Computed values

Q: What does r2SCAN meta-GGA give for SrMg$_{2}$Ag$_{4}$ [No. 139]?
A: The phonon-limited resistivity at 300 K along the most conductive direction (r2SCAN, with any spin-orbit correction) is 10.83 μΩ cm.

Q: What does r2SCAN meta-GGA give for Ti6ON2 [P-31m] (spin-orbit: if heavy)?
A: The phonon-limited resistivity at 300 K along the most conductive direction (r2SCAN, with any spin-orbit correction) is 97.11 μΩ cm, the resistivity anisotropy ρ$_{max}$/ρ$_{min}$ (r2SCAN, with any spin-orbit correction) is 1.00, the resistivity due to phonon scattering at 77 K, calculated with Ziman's formula is 7.72 μΩ cm, the relative increase in electron-phonon resistivity with temperature at 300 K in r²SCAN (spin-orbit correction included, if any) is 0.424 % per K, the τ$_{Drude}$ (300 K, r2SCAN, SOC-corrected where applicable) is 6.9 fs and the plasma frequency (r2SCAN, with any SOC correction) is 2.71 eV.

Task: estimate the r2SCAN meta-GGA result for MgIn$_{5}$S$_{8}$ [No. 166] (spin-orbit: if heavy).
Answer: phonon-limited resistivity at 300 K along the most conductive direction (r2SCAN, with any spin-orbit correction) 63.86 μΩ cm, resistivity anisotropy ρ$_{max}$/ρ$_{min}$ (r2SCAN, with any spin-orbit correction) 1.28, phonon contribution to the resistivity at 77 K from Ziman's formula with the r2SCAN functional and any spin-orbit coupling (SOC) correction 11.06 μΩ cm, relative increase in electron-phonon resistivity with temperature at 300 K in r²SCAN (spin-orbit correction included, if any) 0.373 % per K, τ$_{Drude}$ (300 K, r2SCAN, SOC-corrected where applicable) 7.9 fs and r2SCAN plasma frequency 2.89 eV

Task: estimate the r2SCAN meta-GGA result for ZrTi$_{2}$PdO [No. 63] (spin-orbit: if heavy).
Answer: phonon-limited resistivity at 300 K along the most conductive direction (r2SCAN, with any spin-orbit correction) 52.92 μΩ cm, resistivity anisotropy ρ$_{max}$/ρ$_{min}$ (r2SCAN, with any spin-orbit correction) 1.73, phonon contribution to the resistivity at 77 K from Ziman's formula with the r2SCAN functional and any spin-orbit coupling (SOC) correction 10.62 μΩ cm, temperature coefficient of the phonon-limited resistivity at 300 K 0.373 % per K, τ$_{Drude}$ (300 K, r2SCAN, SOC-corrected where applicable) 8.9 fs and plasma frequency (r2SCAN, with any SOC correction) 2.78 eV

Q: What does r2SCAN meta-GGA give for ZrNbC$_{2}$ [No. 166]?
A: The phonon-limited resistivity at 300 K along the most conductive direction (r2SCAN, with any spin-orbit correction) is 20.34 μΩ cm.

Task: estimate the r2SCAN meta-GGA result for Zr$_{3}$CuO [No. 63].
Answer: phonon-limited resistivity at 300 K along the most conductive direction (r2SCAN, with any spin-orbit correction) 50.37 μΩ cm

Task: estimate the r2SCAN meta-GGA result for BaZn$_{3}$Al$_{2}$ [No. 63].
Answer: phonon-limited resistivity at 300 K along the most conductive direction (r2SCAN, with any spin-orbit correction) 27.18 μΩ cm

Q: What does r2SCAN meta-GGA give for tetragonal NiZn (spin-orbit: if heavy)?
A: The phonon-limited resistivity at 300 K along the most conductive direction (r2SCAN, with any spin-orbit correction) is 2.51 μΩ cm, the resistivity anisotropy ρ$_{max}$/ρ$_{min}$ (r2SCAN, with any spin-orbit correction) is 1.97, the phonon contribution to the resistivity at 77 K from Ziman's formula with the r2SCAN functional and any spin-orbit coupling (SOC) correction is 0.58 μΩ cm, the relative increase in electron-phonon resistivity with temperature at 300 K in r²SCAN (spin-orbit correction included, if any) is 0.362 % per K, the τ$_{Drude}$ (300 K, r2SCAN, SOC-corrected where applicable) is 31.4 fs and the plasma frequency (r2SCAN, with any SOC correction) is 6.47 eV.

Q: What does r2SCAN meta-GGA give for Sc$_{5}$GeSe$_{5}$ [No. 12]?
A: The phonon-limited resistivity at 300 K along the most conductive direction (r2SCAN, with any spin-orbit correction) is 25.48 μΩ cm.

Q: What does r2SCAN meta-GGA give for Sr$_{2}$Ga [No. 62] (spin-orbit: if heavy)?
A: The phonon-limited resistivity at 300 K along the most conductive direction (r2SCAN, with any spin-orbit correction) is 124.99 μΩ cm, the resistivity anisotropy ρ$_{max}$/ρ$_{min}$ (r2SCAN, with any spin-orbit correction) is 2.67, the phonon contribution to the resistivity at 77 K from Ziman's formula with the r2SCAN functional and any spin-orbit coupling (SOC) correction is 43.24 μΩ cm, the relative increase in electron-phonon resistivity with temperature at 300 K in r²SCAN (spin-orbit correction included, if any) is 0.341 % per K, the τ$_{Drude}$ (300 K, r2SCAN, SOC-corrected where applicable) is 9.8 fs and the plasma frequency (r2SCAN, with any SOC correction) is 1.60 eV.

Q: What does r2SCAN meta-GGA give for Sc$_{2}$InO [No. 63]?
A: The phonon-limited resistivity at 300 K along the most conductive direction (r2SCAN, with any spin-orbit correction) is 28.46 μΩ cm.

Task: estimate the r2SCAN meta-GGA result for Ti7NbN8 [Fm-3m].
Answer: phonon-limited resistivity at 300 K along the most conductive direction (r2SCAN, with any spin-orbit correction) 25.85 μΩ cm

Task: estimate the r2SCAN meta-GGA result for Zr$_{4}$CuGa [No. 97].
Answer: phonon-limited resistivity at 300 K along the most conductive direction (r2SCAN, with any spin-orbit correction) 74.23 μΩ cm

Task: estimate the r2SCAN meta-GGA result for ZrNb$_{2}$C$_{3}$ [No. 164] (spin-orbit: if heavy).
Answer: phonon-limited resistivity at 300 K along the most conductive direction (r2SCAN, with any spin-orbit correction) 27.67 μΩ cm, resistivity anisotropy ρ$_{max}$/ρ$_{min}$ (r2SCAN, with any spin-orbit correction) 1.01, phonon contribution to the resistivity at 77 K from Ziman's formula with the r2SCAN functional and any spin-orbit coupling (SOC) correction 2.98 μΩ cm, relative increase in electron-phonon resistivity with temperature at 300 K in r²SCAN (spin-orbit correction included, if any) 0.427 % per K, τ$_{Drude}$ (300 K, r2SCAN, SOC-corrected where applicable) 5.8 fs and plasma frequency (r2SCAN, with any SOC correction) 5.52 eV

Q: What does r2SCAN meta-GGA give for NbV2B4 [Immm]?
A: The phonon-limited resistivity at 300 K along the most conductive direction (r2SCAN, with any spin-orbit correction) is 11.27 μΩ cm.

Task: estimate the r2SCAN meta-GGA result for Pd$_{5}$Cd$_{3}$ [No. 139].
Answer: phonon-limited resistivity at 300 K along the most conductive direction (r2SCAN, with any spin-orbit correction) 6.65 μΩ cm